First-principles data

1. Cd2AsBr (space group R3m), isolated sheet, 4-layer-thick film: LAK (remark: doubtful) work function φ 4.59 eV
2. W (space group Im-3m), (110) surface, 9.0 Å film: LDA work function φ 5.08 eV; vs measured: work function 5.25 eV (bcc, single crystal, (110) face, field emission retarding potential)
3. HfSnS2Se2, isolated sheet: GGA-PBEsol work function φ 6.13 eV
4. Ta3Nb2 (space group C2/m), (001) surface plane, 10.3-Å-thick slab: GGA-PBEsol work function φ 3.36 eV
5. Si3C (space group R3m), (11-20) surface, 6.8 Å film: GGA-PBE work function φ 4.75 eV
6. Ag, (001) film, about 10 Å thick: WC work function φ 4.32 eV
7. CuO (space group P42/mmc), (101) surface plane, 10.1-Å-thick slab: GGA-PBE work function φ 5.49 eV; vs measured: CuO (C2/c): work function 5.34 eV (photoelectric threshold of semiconductor, surface possibly not fully clean)
8. ZrTi2N3 (space group P-3m1), (10-10) surface, 8.0 Å film: r²SCAN work function φ 4.02 eV
9. SrGe2, film, in (11-20) orientation,, thickness ~8 Å, Na replacing the outermost Sr atoms: GGA-PBE work function φ 4.06 eV
10. TcO2 (space group P21/c), (010) surface plane, 7.1-Å-thick slab: r²SCAN work function φ 5.76 eV
11. MoCo2B4 (space group Immm), (001) surface plane, 12.3-Å-thick slab: r²SCAN work function φ 5.06 eV
12. L10 NiPd, (110) surface plane, 3.8-Å-thick slab: GGA-PBEsol work function φ 5.14 eV